Calculated properties

We ran r2SCAN+rVV10 with HSE06 band edges on Se on P's site in CdInPSe (space group R3m) (in the growth that favours it most) and found that its formation energy at the VBM for charge state +1 is -0.96 eV and its formation energy at the VBM for charge state 0 is 0.39 eV.

We ran r2SCAN with HSE06 band edges on an O monovacancy (VO) in ordered In1.5Ga0.5O3 (space group R-3, rhombohedral) (site 18f at 0.02 0.2 0.4, in the growth that favours it most) (remark: further charges may be stable) and found that its formation energy at the VBM for charge state +2 is -4.16 eV, its formation energy at the VBM for charge state +1 is -1.46 eV and its formation energy at the VBM for charge state 0 is 1.30 eV.

We ran r2SCAN with HSE06 band edges on a Ca monovacancy (VCa) in orthorhombic Ca2Ge (site 4c at 0.02 0.25 0.18, in the growth that favours it most) and found that its formation energy at the VBM for charge state 0 is 1.80 eV, its formation energy at the VBM for charge state -1 is 1.81 eV and its formation energy at the VBM for charge state -2 is 1.84 eV.

We ran r2SCAN with HSE06 band edges on S substituting for F (SF) in MgGaF5 (space group C2221, orthorhombic) (site 4a at 0.66 0 0, in the growth that favours it most) (remark: further charges may be stable) and found that its formation energy at the VBM for charge state +3 is -5.68 eV, its formation energy at the VBM for charge state +2 is -3.70 eV, its formation energy at the VBM for charge state +1 is -1.30 eV, its formation energy at the VBM for charge state 0 is 2.24 eV and its formation energy at the VBM for charge state -1 is 7.54 eV.

When a Ti self-interstitial (Ti_i) in bronze-phase TiO2 (in the growth that favours it most) is calculated with r2SCAN with HSE06 band edges (remark: further charges may be stable), the formation energy at the VBM for charge state +4 is -12.45 eV, the formation energy at the VBM for charge state +3 is -9.52 eV and the formation energy at the VBM for charge state +2 is -6.06 eV.

We ran r2SCAN with HSE06 band edges on F substituting for Se (FSe) in chalcopyrite AgAlSe2 (space group I-42d, tetragonal) (in the growth that favours it most) and found that its formation energy at the VBM for charge state +1 is 0.53 eV, its formation energy at the VBM for charge state 0 is 2.70 eV and its formation energy at the VBM for charge state -1 is 3.87 eV.

When the H interstitial (H_i) in InSiO3 (space group P-31m, trigonal) (in the growth that favours it most) is calculated with r2SCAN with HSE06 band edges, the formation energy at the VBM for charge state +1 is -0.93 eV, the formation energy at the VBM for charge state 0 is 2.51 eV and the formation energy at the VBM for charge state -1 is 5.36 eV.

When F substituting for Se (FSe) in Sb2Se3 (space group C2/m, monoclinic) (site 4i at 0.12 0 0.96, in the growth that favours it most) is calculated with r2SCAN+rVV10 with HSE06 band edges, the formation energy at the VBM for charge state +1 is 0.33 eV and the formation energy at the VBM for charge state -1 is 1.60 eV.

When F substituting for S (FS) in Zn3BeS4 (space group I-42m, tetragonal) (in the growth that favours it most) is calculated with r2SCAN with HSE06 band edges, the formation energy at the VBM for charge state +1 is -0.06 eV, the formation energy at the VBM for charge state 0 is 2.74 eV, the formation energy at the VBM for charge state -1 is 4.92 eV, the formation energy at the VBM for charge state -2 is 9.14 eV and the formation energy at the VBM for charge state -3 is 13.05 eV.

When F substituting for S (FS) in ordered CuAlSe0.5S1.5 (space group C2, monoclinic) (site 4c at 0.25 0.27 0.74, in the growth that favours it most) is calculated with r2SCAN with HSE06 band edges, the formation energy at the VBM for charge state +1 is 0.63 eV, the formation energy at the VBM for charge state 0 is 2.96 eV and the formation energy at the VBM for charge state -1 is 4.78 eV.

We ran r2SCAN with HSE06 band edges on Mg substituting for Cd (MgCd) in Cd2(SO4)(OH)2 (space group C2/c, monoclinic) (in the growth that favours it most) and found that its formation energy at the VBM for charge state 0 is 0.12 eV.

When a Li self-interstitial (Li_i) in Li8Ta2O9 (space group P-1, triclinic) (in the growth that favours it most) is calculated with r2SCAN with HSE06 band edges (remark: further charges may be stable), the formation energy at the VBM for charge state +1 is -3.02 eV and the formation energy at the VBM for charge state 0 is 1.81 eV.